Computed values

| crystal | symmetry | case | theory | result |
|---|---|---|---|---|
| tetragonal NiPd3Cu2 | P4/mmm, #123 | double counting: fixed, bands: r2scan, kelvin: 600 | r2SCAN+DMFT at 600 K with a fixed double counting, paramagnetic | paramagnetic DMFT band gap 0.0 eV; largest long-lived local moment of the paramagnet along a single axis from dynamical mean-field theory 0.74 Bohr magnetons; maximum root-mean-square z component of the instantaneous local moment in DMFT 1.05 Bohr magnetons |
| cubic LaNi3Tc4O12 | Im-3, #204 | double counting: following, bands: r2scan, kelvin: 600 | r2SCAN+DMFT at 600 K, paramagnetic | paramagnetic DMFT band gap 0.0 eV; long-lived local magnetic moment (DMFT) 2.27 Bohr magnetons; instantaneous local moment (DFT+DMFT) 2.57 Bohr magnetons |
| ZrTiMn2Ge2 | Pmc21 | - | r2SCAN+DMFT at 600 K with a fixed double counting, paramagnetic | paramagnetic DMFT band gap 0.0 eV; instantaneous local moment (DFT+DMFT) 2.81 Bohr magnetons; long-lived local magnetic moment (DMFT) 2.18 Bohr magnetons |
| rhombohedral V7Mn8Si | R3m, #160 | - | PBEsol+DMFT at 600 K with a fixed double counting, paramagnetic | paramagnetic DMFT band gap 0.0 eV; maximum root-mean-square z component of the instantaneous local moment in DMFT 3.38 Bohr magnetons; largest long-lived local moment of the paramagnet along a single axis from dynamical mean-field theory 3.07 Bohr magnetons |